DFT results

ordered Sc₂Sn₀.₂₅Ge₀.₇₅Se (R3̄m) was studied in GGA-PBEsol, where its ρ_calc equals 5.096 g/cm3, its mean nearest-neighbor separation equals 2.717 Å, its cell parameter a equals 7.692 Å, its cell parameter along the c axis equals 19.31 Å, its mean Ge–neighbor distance (6 nearest neighbors) equals 2.706 Å and its mean Sn–neighbor distance (6 nearest neighbors) equals 2.791 Å.
Sn substituting for Ga in NbRhCoGa (F-43m) (1 in 8) was studied in r²SCAN, where its DOS near EF (about ±0.4 eV) equals 0.240 states/eV per atom, its spin polarization P close to the Fermi level equals 31.60 %, its total magnetization of the cell equals 16.98 Bohr magnetons and its largest local spin magnetic moment μ_spin equals 1.700 Bohr magnetons.
A free-standing 2D crystal of SrHI (P4/nmm) (2-layer slab) was studied in MVS, where its calculated bandgap equals 4.53 eV.
Within PET-OMat-S (machine-learned potential), TiGaAl (I4₁/amd) (remark: without LO-TO splitting) is found to have a maximum zone-center phonon frequency (no LO-TO splitting) of 341 cm^-1.